Computed values

Q: What does HSE06 on r²SCAN geometries give for an O atom (bonded to 2 Ga; 3.51 Å from the defect) at an O vacancy holding two H (charge 0; as two H on metals; the missing O was bonded to 2 In, 1 Ga and 1 Zn; nearest metals Zn at 2.1 Å, In at 2.2 Å, Ga at 2.3 Å, In at 2.4 Å and In at 3.3 Å) in amorphous indium gallium zinc oxide with an atomic ratio of In:Ga:Zn = 1:2:1 (remark: such values missed their lab check; a learned potential made the glass)?
A: The electric quadrupole coupling constant C_Q of the O-17 nucleus is -5.03 MHz.

Q: What does transition-state theory on rev-vdW-DF2//r²SCAN+rVV10 give for the reaction Ge-O-H* + TiCl4 → Ge-O-TiCl3* + HCl (next cycle's ligand exchange; following O-H* + GeCl4 → O-GeCl3* + HCl and then O-GeCl3* + H2O → O-GeCl2(OH)* + HCl and then O-GeCl2(OH)* + H2O → O-GeCl(OH)2* + HCl and then O-GeCl(OH)2* + H2O → O-Ge(OH)3* + HCl; the grafted Ge is bonded to one O of the surface) on α-cristobalite SiO2(101) with 4.9 single silanols per nm² (1.63 nm² cell) (remark: r2SCAN+rVV10 missed its lab check on barriers)?
A: The log10(k_f/s⁻¹) at 300 °C starting from the adsorbed pre-reaction complex is 8.5 and the log10(k_f/s⁻¹) at 400 °C starting from the adsorbed pre-reaction complex is 9.2.

Task: estimate the r²SCAN+rVV10 result for a vacuum-separated HfO2 (001) slab containing 6 cation planes and constructed from the non-centrosymmetric orthorhombic structure (space group Pca2_1) (1 HF added per 26 Å² cell on each of the two surfaces, polar c axis, (+) and (−) faces those of the as-cut slab) (remark: not checked against measurements; the film left that phase as it relaxed, and what it became depends on the search).
Answer: excess normal force per unit width per face along the 5.01 Å cell edge (positive in tension) -3.28 N/m, surface excess stress per side of the slab, at right angles to the 5.01 Å cell axis (negative if compressive) 4.55 N/m and absolute off-diagonal in-plane component of the excess stress tensor per face, with one axis along the 5.01 Å cell edge 1.65 N/m

Q: What does optB88-vdW//rev-vdW-DF2 give for Si2H6* dissociation into SiH3SiH2* and H* on Si-terminated Mo3Si(110) with 17.0 preadsorbed O atoms per nm² (simulation cell of 1.35 nm² in the surface plane) (remark: the same calculation in rev-vdW-DF2 missed its lab check on clean surfaces' barriers; the layer has a lower arrangement that the search missed; the barrier may be too high, as the path starts above the reactants' lowest state; the surface itself rearranges; counts from the reactant's rearranged layer; the top may be too high, as its layer is in a higher form than the reactant's; the search may have missed a lower arrangement of the layer; may include a further rebuilding of the surface; it binds differently on the clean surface)?
A: The change in transition-state energy from the clean surface, with both energies relative to the gas is 4.93 eV.

Q: What does r²SCAN+rVV10 give for the reaction Al* + 3 F* + 2 iPrOH(g) → AlF(OiPr)2(g) + 2 HF(g) at the added Al atom (originally bonded to 5 F) on defective α-AlF3(01-12) surface with one AlF3 added as an ad-unit (lateral cell area of 1.92 nm²) (remark: this method missed its lab check on which materials etch)?
A: The energy of the overall reaction per atom removed is 4.47 eV.

Task: estimate the rev-vdW-DF2 result for the reaction SiH3CH3* → CH3* + SiH3* on Ni-terminated δ-Ni2Si(100) (axes b < a < c) precovered with 5.7 CO per nm² (simulation cell of 1.05 nm² in the surface plane) (remark: this method missed its lab check on clean surfaces' barriers; the layer rearranges into a higher form than its reference, and a lower one may exist; only an estimate, as no saddle converged).
Answer: activation energy (E_a) relative to the adsorbed reactant state 1.81 eV, reverse barrier referenced to the products adsorbed separately 1.44 eV and transition-state energy relative to the gas-phase reactant 0.42 eV

Task: estimate the ωB97M-V//ωB97X-D3(BJ) result for the gas-phase conversion of Si(OCH3)2(OH)2 to Si(OCH3)(OH)3 via protonolysis by H2O with release of CH3OH.
Answer: Eckart tunnelling factor κ at 100 °C for the highest TS 1.6, Eckart tunnelling factor κ at 200 °C for the highest TS 1.3, Eckart tunnelling factor κ at 300 °C for the highest TS 1.2 and Eckart tunnelling factor κ at 400 °C for the highest TS 1.2

Task: estimate the r2SCAN result for a La-on-Al substitution neighboring a vacancy on the O sublattice in α-alumina (most stable geometry for each charge state) (remark: not checked against measurements).
Answer: trace of the relaxation volume tensor for q = +1, E_F at the VBM 14.2 Å³ and ΔV_rel (q = +1, E_F = E_C) 22.1 Å³

Q: What does LDA on r²SCAN+rVV10 geometries give for a shorted TiC/PbZr0.5Ti0.5O3/TiC ferroelectric capacitor (tetragonal P4mm film, all layers (001)-oriented) (16 cation planes thick, ending in (Zr,Ti)O2 below and PbO above, ordered alloy, rock-salt TiC strained to fit the film, abrupt single-domain model, polarized away from the top interface) (remark: the same calculation in HSE06 missed its lab check; the electrode is strained by up to 7.7%; carriers spilled into the film in r2SCAN+rVV10, so barriers and fields reflect a pinned band edge, not the interface)?
A: The n-type Schottky barrier with polarisation pointing away from the interface is 1.26 eV, the n-type SBH (polarization into the interface) is -0.16 eV, the p-type Schottky barrier with polarisation pointing away from the interface is 1.11 eV and the hole injection barrier at the electrode to which the polarization points is 2.53 eV.

Q: What does LAK on r²SCAN geometries give for an In atom (bonded to 5 O; 3.26 Å from the defect) at an O vacancy holding one H (charge -1; as H on metal; the missing O was bonded to 1 In and 2 Zn; nearest metals Zn at 1.8 Å, Zn at 2.0 Å, In at 2.1 Å, In at 3.3 Å and Ga at 3.4 Å) in amorphous In-Ga-Zn oxide (In:Ga:Zn = 3:1:2) (remark: such values missed their lab check, which had only other elements; a learned potential made the glass; it may ionize in a larger cell; metals trap two of the electrons, and in HSE06 such forms are almost never as stable as charge +1)?
A: The ¹¹⁵In NQCC (C_Q) is -178 MHz.

Task: estimate the HISS result for Ir on Ga's site in zinc-blende GaP [F-43m] (net spin 0 μB at charge +2 and 1 μB at charge +1) (remark: such values missed their lab check).
Answer: emission bandwidth at 0 K for electron capture by a center of charge +2 0.17 eV

Q: What does optB88-vdW on rev-vdW-DF2 geometries give for an ordered monolayer of the carboxylic acid C5H10O2 (R-COOH → RCOO* + ½ H2, R = butyl) on bare CoSi2(111), ending in a Si-Co-Si trilayer (3.28 molecules per nm², 2 per cell) (remark: not checked against measurements; noisy by about 0.05 eV)?
A: The work function of the unfunctionalized surface is 5.31 eV.

Q: What does transition-state theory on r²SCAN+rVV10 give for the reaction CH3* + H* → CH4(g) (recombinative desorption) at two top atoms that face each other across a trough (Al-CH3 and As-H) on (110)-oriented AlAs surface, otherwise free of adsorbates (periodic cell with a 1.36 nm² cross section) (remark: this method missed its lab check on barriers)?
A: The log₁₀ k at 400 °C (barrier crossing, k in s⁻¹) is 4.5, the log₁₀ k at 550 °C (barrier crossing, k in s⁻¹) is 5.9 and the log₁₀ k at 700 °C (barrier crossing, k in s⁻¹) is 6.8.

Q: What does LDA give for a vertically stacked bilayer of PtSSe over PtS2 (PtSSe ordered Se-Pt-S from below) in AbC BcA stacking (sites labeled bottom to top, uppercase for anions and lowercase for cations, strained to the same lattice parameter) (remark: not checked against measurements)?
A: The VBM relative to the vacuum level above is -6.350 eV and the conduction band minimum relative to the top vacuum level is -5.367 eV.

Task: estimate the ωB97M-V//ωB97X-D3(BJ) result for the gas-phase dissociation MoCl(NCMe)2⁺ (rearranged) → MoCl(NCMe)⁺ + MeCN (NCMe: acetonitrile) (remark: not checked against measurements; unsure, as CCSD(T) disagrees).
Answer: 0 K dissociation energy 2.00 eV

Task: estimate the r2SCAN result for a Ga atom (bonded to 6 O; 3.61 Å from the defect) at an O vacancy holding two H (charge +2; as one H on metal and a hydroxyl; the missing O was bonded to 3 Ga; nearest metals Ga at 1.8 Å, Ga at 1.8 Å, Ga at 2.5 Å, Ga at 3.3 Å and Ga at 3.4 Å) in amorphous Ga-Zn oxide (Ga:Zn = 5:1) (remark: not checked against measurements; a learned potential made the glass; without the cell's charged background, about 0.2 eV higher per unit of positive charge; with the core hole its sign may differ).
Answer: initial-state Ga 1s binding energy relative to the average for gallium in the defect-free film -0.10 eV and Ga 1s binding energy shift in the initial-state approximation, relative to the same atom without the defect 0.12 eV

Q: What does r2SCAN give for an O atom (bonded to 2 In and 1 Zn at 1.89 to 2.15 Å) in indium zinc oxide (amorphous, 5 In per 1 Zn) (pristine structure from quench run 7) (remark: such values missed their lab check; a learned potential made the glass)?
A: The electric quadrupole coupling constant C_Q of the O-17 nucleus is 5.46 MHz and the quadrupolar asymmetry parameter η_Q is 0.40.

Q: What does PBE0-D3(BJ)//ωB97X-D3(BJ) give for the gas-phase ligand exchange via proton transfer Ti(CH3)Cl3 + CH3CH(CH3)OH → Ti(CH3CH(CH3)O)(CH3)Cl2 + HCl (remark: the same calculation in ωB97M-V missed its lab check on activation energies)?
A: The enthalpy of the singlet transition state relative to the separated reactants at 298 K is 3.6 kJ mol⁻¹.

Task: estimate the DD-r²SCAN result for a vacancy of Te in ZnTe [F-43m] (net spin 0 μB at charge +2 and 1 μB at charge +1) (remark: one charge is never the lowest (negative U); one vibration describes it poorly; such values missed their lab check).
Answer: dimensionless Huang–Rhys coupling constant S for the defect relaxing in charge state +2 from its charge +1 geometry 99, ħΩ (charge +2, +2/+1 configuration coordinate) 10 meV, dimensionless Huang–Rhys coupling constant S for the defect relaxing in charge state +1 from its charge +2 geometry 59, ħΩ (charge +1, +2/+1 configuration coordinate) 10 meV, emission bandwidth at 0 K for electron capture by a center of charge +2 0.10 eV and luminescence band width at 0 K for capture of a hole by the defect with charge +1 0.24 eV

Task: estimate the HSE06-D3(BJ)//r²SCAN+rVV10 result for the etch step (*N)2(*NH)SiF + CF4(g) → (*N)2SiF2 + *NH(CF3) (CF4 breaking the Si-N back bond (to *NH)) on F/NH-terminated β-Si3N4(0001) (6.0 F/nm², 6.0 NH/nm²) (periodic slab with a lateral area of 1.50 nm²) (remark: r2SCAN+rVV10 missed its lab check on barriers; a structure isn't fully relaxed).
Answer: activation energy from the adsorbed state 4.96 eV, ΔE‡ measured from the separated reactants 4.79 eV, back-reaction barrier from an intermediate 1.86 eV and ΔE‡_overall (maximum of E_j − E_i with state j after state i) 4.96 eV

Q: What does DD-PBE0 on HSE06 geometries give for a C-on-O substitution neighboring an Y-on-Zr substitution in HZO [Pc] (polar orthorhombic phase, Hf and Zr in alternate (001) planes, charge 0, spin 1/2, on the O site with 2 Hf and 1 Zr at a mean 2.11 Å, about C1 symmetry, nucleus: Zr with 7 O at 2.00 to 2.27 Å and 1 C at 2.73 Å, 2.73 Å from the atom with the most spin) (remark: this charge is never the stable one; the isotropic part is numerically unsure by about 3 MHz; the isotropic part lacks core polarization)?
A: The isotropic hyperfine parameter a for zirconium-91 is 4.79 MHz.

Q: What does G0W0@ωB97X-D3(BJ)//ωB97X-D3(BJ) give for gaseous ZrCp (name: (cyclopentadienyl)zirconium) (remark: not checked against measurements; a ground state's spin is unsure)?
A: The ionization energy of occupied level 13, counted from the highest, degenerate levels grouped is 35.5 eV.

Q: What does rev-vdW-DF2 give for the band of the Si-H stretch of SiH bonded to Ge and two Si (one mode per cell) at the reacting site after the step Ge2H6(g) → Ge2H5* + H* (at the two atoms of one dimer (bare Si and bare Ge)) on pristine Si(001)(2×1) (lateral cell size 2.4 nm²) (remark: the product may have lower forms)?
A: The average length of the stretching bonds is 1.506 Å.

Task: estimate the PBEsol ΔSCF on r²SCAN+rVV10 geometries result for a surface Ge atom (bonded to 3 Ge, and to N of the adsorbate; 0.6 Å below the adsorbate-free surface's top heavy atom; one of 2 alike) beside intact adsorbed Hf(NMe2)4 on bare Ge(100) slab with p(2×2) dimer buckling (coverage 0.78 × 10¹⁴ cm⁻²) (remark: its lab check passed, but had no case like this; a 3p hole stands in for the 3d one).
Answer: E_B(Ge 3d5/2) (adsorbate-free surface E_vac = 0, calibrated to one experimental line) 33.96 eV and XPS chemical shift of Ge 3d5/2 from the substrate component 0.14 eV